First-principles data

cobalt monosilicide (space group P2<sub>1</sub>3, No. 198), randomly distributed substitutional C on Si sites, 12% of Si sites, equivalent to 6.2 per 100 total lattice sites / DFT-PBEsol / calculated density: 6.82 g cm⁻³ / relative volume difference from the pristine crystal with the same number of sites (uncertain by 0.5 percentage points or more): -1.9 %
am-Ti<sub>35</sub>Al<sub>15</sub>N<sub>50</sub>, spin-restricted / RPBE on rescaled r²SCAN cells (remark: not checked against measurements; a learned potential made the glass) / mass density, ρ: 4.02 g cm⁻³
monoclinic polymorph of ZrO<sub>2</sub> (space group P21/c), epitaxially strained to the (011) plane of the polar phase at -3% biaxial strain, in its own lowest-energy orientation / r²SCAN+rVV10 / theoretical density: 5.779 g cm⁻³ / effective polar phonon wavenumber: 339 cm-1
polar orthorhombic (Pca21) ZrO2 with Mn on 3.12% of the cation sites and compensating vacancies on 1.56% of the O sites, stress-free, one quasi-random Zr31MnO63 cell / r²SCAN+rVV10 / theoretical density: 5.952 g cm⁻³ / effective polar phonon wavenumber: 304 cm-1